dissociation of adsorbed CH3CHCH2N(CH3)CH3 into adsorbed CH3CHCH2 and N(CH3)2 on the Al-terminated Ni2Al3(10-11) surface by rev-vdW-DF2 (remark: this method missed its lab check) => activation energy from the adsorbed reactant 1.19 eV
the reaction Ni(iPr-dad)2* → Ni(iPr-dad)* + iPr-dad* on Ni/Si-terminated NiSi(111) precovered with 3.9 I per nm², 1.54 nm² cell, iPr-dad: 1,4-diisopropyl-1,4-diazabutadiene by RPBE//rev-vdW-DF2 (remark: a lower path may have been missed; the reactant is unbound in this method, so this means little) => activation energy from the adsorbed reactant 1.23 eV
surface reaction MoF6* → MoF5* + F* on silicon-terminated Mo3Si(110) precovered with 3.0 N(CH3)2/nm², periodic surface cell of 1.35 square nanometres by rev-vdW-DF2 (remark: this method missed its lab check on clean surfaces' barriers; the layer rearranges into a higher form than its reference, and a lower one may exist) => activation energy from the adsorbed reactant 0.54 eV, transition-state energy relative to that on the clean surface, both referenced to the gas phase 0.09 eV
elementary step SiH2CH3* → CH3* + SiH2* over Mo/Si-terminated MoSi2(110) (tetragonal phase) by RPBE//rev-vdW-DF2 => activation energy from the adsorbed reactant 1.23 eV
scission of surface-bound Pt(CH3)(CO) into surface-bound Pt(CO) and CH3 on Pt(111) by RPBE//rev-vdW-DF2 => activation energy from the adsorbed reactant 0.61 eV
dissociation of adsorbed Ta(CH3O)5(NH) to adsorbed Ta(CH3O)4(NH) and CH3O on N-terminated ε-TaN(10-11) by r2SCAN+rVV10//rev-vdW-DF2 (remark: the same calculation in rev-vdW-DF2 missed its lab check) => activation energy from the adsorbed reactant 0.09 eV
the reaction SiH2I2* → SiHI2* + H* on Si-terminated IrSi(011) (axes b < a < c) precovered with 19.1 Ir per nm², 1.57 nm² cell by r2SCAN+rVV10//rev-vdW-DF2 (remark: the same calculation in rev-vdW-DF2 missed its lab check on clean surfaces' barriers; it may split as it lands; the saddle has no imaginary mode on a rigid slab; the surface itself rearranges) => activation energy from the adsorbed reactant 0.29 eV
the reaction Ru(CO)4* → Ru(CO)3* + CO* on Ru(0001) precovered with 5.9 O per nm², 1.02 nm² cell by optB88-vdW//rev-vdW-DF2 (remark: the same calculation in rev-vdW-DF2 missed its lab check on clean surfaces' barriers; the layer rearranges into a higher form than its reference, and a lower one may exist) => activation energy from the adsorbed reactant 0.20 eV, apparent activation energy relative to the gas-phase reactant -2.75 eV